| compound | symmetry | functional | result |
|---|---|---|---|
| Al3Ru2Ni | P-3m1 | r2SCAN meta-GGA | cell volume per atom 13 A^3/atom |
| AgGa11O12F12 | C2 | r2SCAN+rVV10 | cell volume per atom 11 A^3/atom |
| SnGaHf2B2 | Imm2 | r2SCAN meta-GGA | bulk elastic modulus 139 GPa |
| AgScInO3(OH) | P21/m | r2SCAN meta-GGA | G-modulus 36 GPa; elastic modulus 96 GPa |